DFT results

[DFT (r2SCAN)] zinc-blende CaO: E_form = -3.0 eV per atom [lab value: CaO (rock salt, Fm-3m): formation enthalpy = -151.7 kcal/mol]
[r2SCAN+D4] Al3O3N in Imm2: E_form = -2.8 eV per atom
[DFT (r2SCAN)] Ba2PbFeO6 in I4mm: E_form = -2.0 eV per atom
[r2SCAN+D4] PH2Cl3 in R-3, no spin: E_form = -0.5 eV per atom
[r2SCAN+U] Co5O6 in C2/m: E_form = -1.1 eV per atom
[DFT (r2SCAN)] Mn4Ge in I4/m: E_form = -0.1 eV per atom
[r2SCAN+rVV10] CF in P-3m1: E_form = -1.0 eV per atom
[hybrid DFT (HSE06)] CsCoFeO4 in I-4: E_form = -1.4 eV per atom
[DFT (PBE)] Na2SrSn4 in C2/c: E_form = -0.4 eV per atom
[r2SCAN+U] MnBrCl2 in Immm: E_form = -1.1 eV per atom
[r2SCAN+D4] MoSCl3 in C2/c: E_form = -1.0 eV per atom
[DFT (r2SCAN)] MnCN2 in F222: E_form = -0.3 eV per atom
[DFT (PBE)] Eu4O3Cl2 in P-3m1: E_form = -2.7 eV per atom
[r2SCAN+U] Co3O4 in Cmmm: E_form = -1.1 eV per atom [lab value: Co3O4 (Fd-3m): formation enthalpy = -891 kJ/mol (298 K)]
[DFT (r2SCAN)] Zr2NiGa3 in P63/mmc: E_form = -0.6 eV per atom
[DFT (r2SCAN)] Ce2Ir2In in P4/mbm: E_form = -0.8 eV per atom
[DFT (PBE)] GdZnSi in P63/mmc: E_form = -0.6 eV per atom
[r2SCAN+D4] SeBr4 in I-43m: E_form = -0.2 eV per atom [lab value: SeBr4 (phase not stated): formation enthalpy = -70 kJ/mol (298.15 K)]
[DFT (PBE)] Hf2Pt3Al3 in P63/mmc: E_form = -0.8 eV per atom
[DFT (r2SCAN)] Ni3Pt3GeSi2 in P-62m, no spin: E_form = -0.5 eV per atom
[r2SCAN+rVV10] CaMnNH in R-3m: E_form = -0.7 eV per atom
[DFT (PBE)] Lu2WO6 in P42/mnm: E_form = -2.9 eV per atom
[r2SCAN+U] Fe3O4 in P21/m: E_form = -1.6 eV per atom [lab value: Fe3O4 (magnetite, Fd-3m): formation enthalpy = -1120.9 kJ/mol (298.15 K)]
[r2SCAN+rVV10] Cs2AgNbS4 in Fddd: E_form = -1.2 eV per atom